Calculated properties

Crystal	Space group	System	Functional	Calculated band gap [eV]
Pd3Zn	Pm-3m	-1.5% biaxial strain in the (001) plane	r2SCAN	0.00
Mg4IrPtIn2	P-6m2	-	HSE06	0.00